Q: What does rev-vdW-DF2//r²SCAN+rVV10 give for the reaction Zr* + 4 F* + HBr(g) → Zr vacancy + ZrF3Br(g) + HF(g) at a top Zr atom (originally bonded to 6 F) on amorphous ZrF4 (1.39 nm² cell) (remark: r2SCAN+rVV10 missed its lab check on which materials etch; one site of one small amorphous model)?
A: The overall reaction energy per atom removed is 2.62 eV.

Task: estimate the RPBE on rescaled r²SCAN geometries result for a free-standing 0.86 nm diameter [001] nanowire of PdSi (Pnma) (24 atoms per repeat, as Pd12Si12) (remark: partly reconstructed from the ideal cut).
Answer: density of states at the Fermi level 0.380 states/(eV atom)

Q: What does HSE06 hybrid DFT give for a Cu–Zr defect pair (Cu_i–Zr_Hf) in m-HfO2 (charge +2, spin 1/2, about C1 symmetry, nucleus: O with 1 Cu at 1.91 Å, 2 Hf at 2.15 to 2.18 Å and 1 Zr at 2.23 Å, 1.91 Å from the atom with the most spin) (remark: the sign means little, as η is near 1)?
A: The quadrupole coupling eQVzz/h of ¹⁷O is -3.25 MHz and the field-gradient asymmetry η is 0.91.

Task: estimate the r²SCAN+rVV10 result for the etch step (*Si)(*SiH)2SiH + Br2(g) → (*SiH)2SiHBr + *SiBr (Br2 breaking the Si-Si back bond) on (110) surface of silicon with every outermost atom terminated by a single hydrogen atom (1.25 nm² slab model) (remark: its k-points omit Γ, so the gap may be too wide).
Answer: highest occupied level of the slab (before the step, relative to vacuum) -5.31 eV, lowest unoccupied level of the slab (before the step, relative to vacuum) -3.23 eV, highest occupied level of the slab (after the step, with any gaseous product gone, relative to vacuum) -5.71 eV and lowest unoccupied level of the slab (after the step, with any gaseous product gone, relative to vacuum) -3.61 eV